formula, symmetry, case, method, remark, result
amorphous indium zinc oxide with an atomic In:Zn ratio of 1:3, -, "O atom (bonded to 1 In and 3 Zn; to 1 In and 2 Zn without the defect; 3.52 Å from the defect) at interstitial H (charge -1; as a hydroxyl; nearest metals Zn at 2.2 Å, Zn at 2.4 Å, Zn at 2.5 Å, Zn at 2.5 Å and Zn at 2.6 Å)", r²SCAN, "not checked against measurements; a learned potential made the glass; it may ionize in a larger cell; metals trap two of the electrons, and in HSE06 such forms are almost never as stable as charge +1; without the cell's charged background, about 0.2 eV higher per unit of positive charge; with the core hole its sign may differ", initial-state O 1s binding-energy shift (relative to its element's mean in the defect-free film) -0.74 eV; initial-state O 1s binding-energy shift (relative to the same atom without the defect) -0.14 eV
BN, F-43m, "Be_B-H_i associate, charge -1, spin 1/2, about C3v symmetry, nucleus: H with 1 Be at 1.49 Å and 3 B at 1.62 Å, part of the defect and with the most spin", PBEsol on HSE06 geometries, this charge is never the stable one, isotropic ¹H hyperfine coupling a 1074 MHz; axial ¹H hyperfine coupling b (A∥ = a + 2b) 1.06 MHz; net spin on the atom (in its Voronoi cell) 0.411 electrons
Sc in place of one Cu atom 2.5 Å below the Cu(110) surface, -, -, BEEF-vdW on rescaled rev-vdW-DF2 geometries, the same calculation in rev-vdW-DF2 missed its lab check on pure metals, "substitution energy (Sc taken from solid Sc, Cu returned to solid Cu) -0.45 eV; segregation energy (from the like site 3.7 Å deep, negative if this site is favored) -0.27 eV"
amorphous-phase LaAlO3, -, one Ne atom, r2SCAN+rVV10, "not checked against measurements; a learned potential made the glass; in some cells the top is approximate, as no saddle converged, or a structure isn't fully relaxed, or a lower site may be missing", "barrier to diffusion (highest point of the easiest path through the glass, relative to the lowest site, median over 5 cells) 1.52 eV; barrier to diffusion with zero-point energy (highest point of the easiest path through the glass, relative to the lowest site, median over 5 cells) 1.53 eV"
reaction Hf(N(CH3)2)2Cp(NH)* + H* → Hf(N(CH3)2)Cp(NH)* + HN(CH3)2* on Hf/N-terminated HfN(100), -, -, r2SCAN+rVV10//rev-vdW-DF2, "the same calculation in rev-vdW-DF2 missed its lab check; the barrier may be far too high, as the path may not begin at the reactant's lowest pose", activation barrier from the separately adsorbed reactants 2.13 eV
CH2OH(ads) on Ru(10-15) precovered with cyclopentadienyl (Cp) groups at 1.8 per nm², -, slab cell with a surface area of 1.69 nm², optB88-vdW//rev-vdW-DF2, the same calculation in rev-vdW-DF2 missed its lab check on clean surfaces; the clean surface's cell may differ in width, change in adsorption energy from the clean surface (positive if weaker) 0.38 eV
amorphous In-Zn oxide (In:Zn = 5:1), -, "O atom (bonded to 3 In at 2.07 to 2.08 Å), defect-free, quenched sample 6", r2SCAN with semicore states, such values missed their lab check; a learned potential made the glass, quadrupole coupling C_Q of ¹⁷O 5.61 MHz
bare Mo(110), -, "surface Mo atom (bonded to 10 Mo, and to O, W and Cl of the adsorbate; level with the adsorbate-free surface's top heavy atom; one of 2 alike) beside intact adsorbed WOCl4, coverage 0.89 per nm²", r2SCAN ΔSCF on r2SCAN+rVV10 geometries, "its lab check passed, but had no case like this; partly dissociated, with a bond stretched by over 18%; at best metastable, as a reacted form is lower", "core-level Mo 3d5/2 binding energy (from the Fermi level, calibrated to one measured line) 227.85 eV; core-level Mo 3d5/2 binding-energy shift (relative to the substrate's own line) -0.04 eV; initial-state part of the Mo 3d5/2 shift (relative to the substrate's own line) -0.05 eV; final-state (screening) part of the Mo 3d5/2 shift (relative to the substrate's own line) 0.01 eV"
amorphous InGaZnO_x (In/Ga/Zn molar ratio 2/3/1), -, "O atom (bonded to 4 In; 2.98 Å from the defect) at an O vacancy with one H 2.5 Å away (charge -1; as H on metal; the missing O was bonded to 2 In, 1 Ga and 1 Zn; the metals nearest to the vacant site are In at 1.6 Å, Ga at 1.7 Å, Zn at 2.3 Å, In at 2.6 Å and In at 3.5 Å)", LAK on r2SCAN geometries, "such values missed their lab check; a learned potential made the glass; metals trap two of the electrons, and in HSE06 such forms are almost never as stable as charge +1", quadrupole coupling C_Q of ¹⁷O -2.06 MHz
O in-diffusion at Ni/Si-terminated NiSi(111), -, "lattice parameters ordered b < a < c, 1.3 atoms nm⁻² O, O moving from its lowest-energy site at 0–2.15 Å depth to its lowest-energy site at 2.15–4.3 Å depth", RPBE on rescaled rev-vdW-DF2 geometries, "not checked against measurements; a host atom moved far off its site; metastable, as a structure with a displaced host atom lies over 1 eV lower; the saddle leads to a state with a displaced host atom; not the effective barrier, as the route passes a lower minimum that would trap the atom", energy of the saddle point relative to the starting site (without zero-point energy) 0.38 eV
"(Al, P) co-doped monoclinic HfO2 (P21/c) with 9.38% Al and 9.38% P on the cation sites", -, "stress-free, Hf26Al3P3O64 SQS supercell, one configuration", r2SCAN+rVV10, -, density 8.913 g/cm³; effective polar phonon frequency 344 cm-1
"ZnO with 41.7% cation-site Ca doping in the layered-hexagonal (h-BN-type) phase, layers held planar", -, "stress-free, Zn28Ca20O48 SQS supercell, one configuration", r2SCAN+rVV10, -, mean Bader charge of Zn 1.27 e; mean Bader charge of Ca 1.52 e; mean Bader charge of O -1.37 e
α-Al2O3, R-3c, "Ga on Al's site next to Ge on Al's site, charge 0, spin 1/2, about C3 symmetry, nucleus: O with 2 Al at 1.84 to 1.85 Å, 1 Ga at 2.05 Å and 1 Ge at 2.12 Å, 2.12 Å from the atom with the most spin, mean of 3 alike", HSE, this charge is never the stable one, principal ¹⁷O hyperfine value (smallest in size) -48.0 MHz; principal ¹⁷O hyperfine value (middle in size) -48.1 MHz; principal ¹⁷O hyperfine value (largest in size) -79.5 MHz; core-polarization part of the isotropic ¹⁷O hyperfine coupling 7.70 MHz
amorphous gallium zinc oxide with an atomic Ga:Zn ratio of 5:1, -, "Ga atom (bonded to 4 O; 3.08 Å from the defect) at an O vacancy with one H 2.4 Å away (charge -1; as H on metal; the missing O was bonded to 3 Ga; the metals nearest to the vacant site are Ga at 1.5 Å, Ga at 1.7 Å, Ga at 2.1 Å, Ga at 3.1 Å and Zn at 3.4 Å)", HSE06 on r2SCAN geometries, such values missed their lab check; a learned potential made the glass; metals trap two of the electrons, quadrupole coupling C_Q of ⁷¹Ga 12.4 MHz
Si dangling bond (backed by three O) with added F near the interface of SiO2 on Si0.5Ge0.5(001) strained to Si, -, "z = 3.2 Å into amorphous SiO2, with z = 0 at interface 2", r²SCAN, one site in one model; shallow levels aren't counted; a lower structure may be missing, stable charge across the gap of Si0.5Ge0.5 0.00 e
amorphous indium gallium oxide with an atomic In:Ga ratio of 1:5, -, "Ga atom (bonded to 4 O; to 5 O without the defect; 3.16 Å from the defect) at interstitial H (charge +1; as a hydroxyl; nearest metals Ga at 2.3 Å, Ga at 2.5 Å, Ga at 2.5 Å, Ga at 2.7 Å and Ga at 3.2 Å)", r²SCAN, "not checked against measurements; a learned potential made the glass; without the cell's charged background, about 0.2 eV higher per unit of positive charge; with the core hole its sign may differ", initial-state Ga 1s binding-energy shift (relative to its element's mean in the defect-free film) -0.02 eV; initial-state Ga 1s binding-energy shift (relative to the same atom without the defect) 0.22 eV